compound & space group & case & functional & remark & result \\
\hline
Y$_{4}$Ga$_{3}$Au & Cm, #8 & - & PET-OMAD-S (machine-learned potential) & - & average volume per atom 23.2 A^3/atom \\
LaPd$_{2}$SbP & P4/nmm, #129 & (100)-oriented surface, slab thickness = 4.5 Å & HSE06 & - & density of states within about 0.2 eV of the Fermi energy 0.377 states/eV per atom \\
La$_{3}$NiAlS$_{7}$ & P6$_{3}$, #173 & Ni-site Au, on 1 of 4 sublattice sites & r2SCAN+rVV10 & not the ground state; doubtful: the run may have ended in a false, metastable or unconverged electronic or spin state & cell spin magnetic moment 7 μB; largest single-site spin moment (m$_{max}$) 1.426 μB \\
In$_{8}$P$_{3}$As$_{5}$ & R3m, #160 & neutral vacant In site (site 5 of 8), pure-element reservoirs, 48-atom supercell & r2SCAN+D4 & doubtful: it includes the strain energy of another functional's geometry & formation enthalpy 4.13 eV \\
Ca2SnO4 & Pbam & - & r2SCAN & - & formation energy from the elements -2.76 eV/atom \\
Ta$_{4}$MoCr & P4/mmm, #123 & neutral Ta antisite on the Mo site, simulation box of 24 atoms & HSE12s & - & density of states within about 0.4 eV of the Fermi energy 0.887 states/eV per atom \\
LiSr3Ru2O9 & P-3 & Ba substituting for Sr (site 1 of 2), 1 in 9 & HSE06 & doubtful: it includes the strain energy of another functional's geometry & substitution energy 0.10 eV \\
BaHSI & P63mc & neutral H vacancy, 32-atom cell & r2SCAN & - & cell spin magnetic moment 1 μB \\
Mg3HgSe4 & P-43m & S substituting for Se, 1 in 16 & r2SCAN+rVV10 & doubtful: it includes the strain energy of another functional's geometry & substitution energy -0.37 eV \\
Ti5Ge3 & Fmmm & neutral Ge vacancy (9-fold site), 32-atom cell & HSE06 & - & density of states within about 0.4 eV of the Fermi energy 0.774 states/eV per atom \\
CuF$_{3}$ & P6$_{3}$22, #182 & Cu-site Ag, on 1 of 6 sublattice sites & TM & - & computed HOMO-LUMO energy gap ΔE$_{HL}$ 0.000 eV \\
Sr$_{2}$YCu$_{3}$O$_{6}$ & P4/mmm, #123 & - & PBEsol & - & average volume per atom 13.5 A^3/atom \\